pyrite-type Ir3Te8 (R-3, No. 148)
functional: r2SCAN+rVV10
calculated density: 9.85 g/cm^3
E_compound − E_competing phases: 1 meV atom⁻¹
atomisation energy per atom: 4.19 eV/atom
Fermi-level density of states: 0.31 per eV per atom

Sc3AsSe2 (Immm, No. 71)
functional: DFT-r2SCAN
phonon-limited resistivity at room temperature along the most conductive direction (r2SCAN, with any spin-orbit correction): 20.61 μΩ cm